First-principles data

monoclinic K₃YU₂Te₆ (C2/m, monoclinic); r2SCAN+rVV10; μ_U 2.82 μ_B
orthorhombic FeZn₂ (Cmcm, orthorhombic); DFT-r2SCAN; μ_Fe 2.72 μ_B
monoclinic Tl₃PuBr₆ (P2₁/c, monoclinic); r2SCAN+U; μ_Pu 4.81 μ_B
tetragonal Ti₁₀CoSnSb₄ (I422, tetragonal); DFT-r2SCAN; μ_Co 1.57 μ_B
tetragonal TiVMn₂ (P4/mmm, tetragonal); DFT-r2SCAN; μ_Ti -0.95 μ_B; μ_V -1.81 μ_B; μ_Mn 2.31 μ_B
CsKPuCl6 (Cc); r2SCAN+U; μ_Pu 3.86 μ_B
YCoB5O10 (P21/c); r2SCAN+U; μ_Co 2.62 μ_B
orthorhombic TlPb₂NpO₈ (Cmmm, orthorhombic); DFT-r2SCAN; μ_Np 1.10 μ_B